{"compound": "C6H4BCl3N2Se", "space_group": "C2/m, no. 12", "method": "r2SCAN+rVV10", "elastic stiffness C11 [GPa]": 24.7, "elastic stiffness C12 [GPa]": 10.4, "elastic stiffness C13 [GPa]": 8.7, "elastic stiffness C22 [GPa]": 15.2, "elastic stiffness C23 [GPa]": 4.1, "elastic stiffness C33 [GPa]": 33.8}
{"compound": "Pd3In7", "space_group": "Im-3m, no. 229", "method": "r²SCAN", "elastic stiffness C11 [GPa]": 156, "elastic stiffness C12 [GPa]": 51.4, "elastic stiffness C44 [GPa]": 39.2}
{"compound": "Ba3Sr5MnTi7O24", "space_group": "Cm, no. 8", "method": "r2SCAN+U", "elastic stiffness C44 [GPa]": 114, "elastic stiffness C55 [GPa]": 120, "elastic stiffness C66 [GPa]": 69.5, "elastic stiffness C15 [GPa]": -7.6, "elastic stiffness C25 [GPa]": -1.7, "elastic stiffness C35 [GPa]": -11.8}
{"compound": "Ti13S24", "space_group": "P-1, no. 2", "method": "r²SCAN", "elastic stiffness C11 [GPa]": 89.1, "elastic stiffness C12 [GPa]": 30.3, "elastic stiffness C13 [GPa]": 28.9, "elastic stiffness C22 [GPa]": 99.9, "elastic stiffness C23 [GPa]": 29.3, "elastic stiffness C33 [GPa]": 108}
{"compound": "Ti6CO2", "space_group": "P-31m, no. 162", "method": "r²SCAN", "elastic stiffness C11 [GPa]": 325, "elastic stiffness C12 [GPa]": 142, "elastic stiffness C13 [GPa]": 122, "elastic stiffness C33 [GPa]": 343, "elastic stiffness C44 [GPa]": 57.6, "elastic stiffness C15 [GPa]": -3.7}
{"compound": "C2H5N3NaO4PS", "space_group": "P-1, no. 2", "method": "r2SCAN+rVV10", "elastic stiffness C44 [GPa]": 9.2, "elastic stiffness C55 [GPa]": 6.7, "elastic stiffness C66 [GPa]": 14.2, "elastic stiffness C14 [GPa]": 4.2, "elastic stiffness C15 [GPa]": -2.0, "elastic stiffness C16 [GPa]": -7.7}
{"compound": "Co2Ni2Rh", "space_group": "C2/m, no. 12", "method": "r²SCAN", "elastic stiffness C11 [GPa]": 351, "elastic stiffness C12 [GPa]": 191, "elastic stiffness C13 [GPa]": 137, "elastic stiffness C22 [GPa]": 304, "elastic stiffness C23 [GPa]": 181, "elastic stiffness C33 [GPa]": 363}
{"compound": "ScZrTa2C4", "space_group": "I4/mmm", "method": "r²SCAN", "elastic stiffness C11 [GPa]": 562, "elastic stiffness C12 [GPa]": 125, "elastic stiffness C13 [GPa]": 116, "elastic stiffness C33 [GPa]": 599, "elastic stiffness C44 [GPa]": 201, "elastic stiffness C66 [GPa]": 191}
{"compound": "Sr2SnMoO6", "space_group": "P21/c, no. 14", "method": "r²SCAN", "elastic stiffness C44 [GPa]": 64.0, "elastic stiffness C55 [GPa]": 66.2, "elastic stiffness C66 [GPa]": 80.9, "elastic stiffness C15 [GPa]": -10.4, "elastic stiffness C25 [GPa]": -3.3, "elastic stiffness C35 [GPa]": 4.1}
{"compound": "As2P", "space_group": "Cm, no. 8", "method": "r2SCAN+rVV10", "elastic stiffness C11 [GPa]": 43.4, "elastic stiffness C12 [GPa]": 9.3, "elastic stiffness C13 [GPa]": 6.7, "elastic stiffness C22 [GPa]": 145, "elastic stiffness C23 [GPa]": 32.9, "elastic stiffness C33 [GPa]": 49.3}
{"compound": "GdSn2", "space_group": "Cmcm, no. 63", "method": "r²SCAN", "elastic stiffness C44 [GPa]": 42.8, "elastic stiffness C55 [GPa]": 67.8, "elastic stiffness C66 [GPa]": 41.8}
{"compound": "Ag2Ge3Te4", "space_group": "C2/m", "method": "r2SCAN+rVV10", "elastic stiffness C46 [GPa]": 23.3}
{"compound": "C8H21NO4S", "space_group": "P-1, no. 2", "method": "r2SCAN+rVV10", "elastic stiffness C44 [GPa]": 6.9, "elastic stiffness C55 [GPa]": 5.0, "elastic stiffness C66 [GPa]": 12.2, "elastic stiffness C14 [GPa]": -1.7, "elastic stiffness C15 [GPa]": 0.5, "elastic stiffness C16 [GPa]": -1.2}
{"compound": "Rb2CuTaSe4", "space_group": "Fddd, no. 70", "method": "r2SCAN+rVV10", "elastic stiffness C11 [GPa]": 71.2, "elastic stiffness C12 [GPa]": 16.6, "elastic stiffness C13 [GPa]": 11.5, "elastic stiffness C22 [GPa]": 28.3, "elastic stiffness C23 [GPa]": 10.2, "elastic stiffness C33 [GPa]": 33.3}
{"compound": "Sc2Rh4ZnSn", "space_group": "R-3m, no. 166", "method": "r²SCAN", "elastic stiffness C11 [GPa]": 290, "elastic stiffness C12 [GPa]": 117, "elastic stiffness C13 [GPa]": 111, "elastic stiffness C33 [GPa]": 295, "elastic stiffness C44 [GPa]": 77.6, "elastic stiffness C14 [GPa]": -9.2}
{"compound": "Mo3FeB3", "space_group": "Cmcm", "method": "r²SCAN", "elastic stiffness C44 [GPa]": 184, "elastic stiffness C55 [GPa]": 230, "elastic stiffness C66 [GPa]": 232}